DFT results

Q: What does mTASK give for SbOCl in P4/nmm (in the unit cell of SbOBr)?
A: The onset of strong absorption (10 per μm) is 4.593 eV, the reflectance at 589 nm is 14.39 %, the refractive index at 589 nm is 2.223, the extinction coefficient at 589 nm is 0.000, the refractive index at 193 nm is 2.490 and the extinction coefficient at 193 nm is 1.353.